Calculated properties

When 87SiO₂–13Al₂O₃ glass (mol%) is calculated with r2SCAN with HSE06's shift (remark: a learned potential made the glass), the calculated Tauc band gap is 6.76 eV and the n(633 nm) is 1.508.
When As₂₄Ga₆S₇₀ glass is calculated with a learned potential, the density is 2.764 g cm⁻³, the atomic density (N) is 37.31 atoms/nm³ and the ⟨r⟩ is 2.373.
We ran r2SCAN meta-GGA on 75.5Ta₂O₅–13.2Y₂O₃–11.3ZrO₂ glass (mol%) (remark: a learned potential made the glass) and found that its DC dielectric constant is 17.2.
When 87.7HfO₂–7La₂O₃–5.3SiO₂ glass (mol%) is calculated with r2SCAN with HSE06's shift (remark: a learned potential made the glass), the calculated Tauc band gap is 5.53 eV and the n(633 nm) is 2.046.
When amorphous Ga47Zn29In24 oxide is calculated with r2SCAN+rVV10 (remark: a learned potential made the glass), the density is 5.739 g cm⁻³, the modulus of elasticity is 101 GPa, the cation coordination number (mean) is 4.71, the mean nearest-neighbour bond distance is 1.990 Å and the per-atom formation energy is -1.83 eV/atom.
We ran r2SCAN with HSE06's shift on amorphous Hf56Zr32Al12 oxynitride with 11% N (remark: a learned potential made the glass) and found that its calculated Tauc band gap is 4.20 eV and its n(633 nm) is 2.169.
When non-crystalline Mo₅₀Nb₃₂Ni₁₈ is calculated with r2SCAN meta-GGA (remark: a learned potential made the glass), the density is 9.280 g cm⁻³, the ⟨CN⟩ is 12.7, the mean nearest-neighbour bond distance is 2.857 Å and the per-atom formation energy is 0.161 eV/atom.
We ran r2SCAN+rVV10 on 42.9In₂O₃–57.1ZnO glass (mol%) (remark: a learned potential made the glass) and found that its density is 6.435 g cm⁻³, its modulus of elasticity is 104 GPa, its cation coordination number (mean) is 4.98, its mean nearest-neighbour bond distance is 2.100 Å and its per-atom formation energy is -1.68 eV/atom.
We ran r2SCAN meta-GGA on 52La₂O₃–48Al₂O₃ glass (mol%) (remark: a learned potential made the glass) and found that its DC dielectric constant is 19.7.
We ran r2SCAN meta-GGA on 50.7ZrO₂–24.6Al₂O₃–24.6La₂O₃ glass (mol%) (remark: a learned potential made the glass) and found that its DC dielectric constant is 18.5.
When Si₅₄N₃₁H₁₅ glass (ρ = 2.402 g/cm³) is calculated with r2SCAN+rVV10 (remark: a learned potential made the glass), the modulus of elasticity is 134 GPa, the ⟨CN⟩ is 3.62, the mean nearest-neighbour bond distance is 1.979 Å, the per-atom formation energy is -0.455 eV/atom and the pressure is -1.1 GPa.
When Ge₃₀Sb₁₁S₅₉ glass is calculated with r2SCAN with HSE06's shift (remark: a learned potential made the glass), the n(1550 nm) is 2.546.
When 81SiO₂–19ZnO glass (mol%) is calculated with r2SCAN meta-GGA (remark: a learned potential made the glass), the DC dielectric constant is 4.72.
When 61.2GeO₂–17.6Ta₂O₅–21.2HfO₂ glass (mol%) is calculated with r2SCAN+rVV10 (remark: a learned potential made the glass), the density is 5.830 g cm⁻³, the modulus of elasticity is 75.4 GPa, the cation coordination number (mean) is 5.01, the mean nearest-neighbour bond distance is 1.901 Å and the per-atom formation energy is -2.47 eV/atom.
When 36Ta₂O₅–33Nb₂O₅–31Al₂O₃ glass (mol%) is calculated with r2SCAN meta-GGA (remark: a learned potential made the glass), the DC dielectric constant is 13.7.
When Si₄₆Se₅₄ glass is calculated with r2SCAN with HSE06's shift (remark: a learned potential made the glass), the n(1550 nm) is 2.411.